With LAK on r2SCAN geometries, we obtain for an O atom (bonded to 4 Ga; to 3 Ga without the defect; 2.48 Å from the defect) at an O vacancy (charge 0; the missing O was bonded to 3 Ga; nearest metals Ga at 1.4 Å, Ga at 1.5 Å, Ga at 2.3 Å, Ga at 2.7 Å and Ga at 3.4 Å) in amorphous indium-gallium oxide (1:5 In:Ga) (remark: such values missed their lab check; a learned potential made the glass; includes a lasting rearrangement of the glass) a ¹⁷O QCC (C_Q) of -3.62 MHz.
Calculations on r-TiO2 (rutile phase) ((100) film strained 50% of the way to the lattice of MoO2, space group Pnnm, the ideal rutile cell's axes, single domain at 0 K and fixed strain) with LDA (remark: the same calculation in r2SCAN+rVV10 missed its lab check; undoped rutile TiO2 comes out much too soft) yield a large-signal out-of-plane permittivity over ±1 MV/cm of 126, an induced out-of-plane polarisation at a field of 1 MV/cm of 11.07 μC/cm² and a dielectric energy storage density under a field of 1 MV/cm perpendicular to the film of 5.38 J/cm³.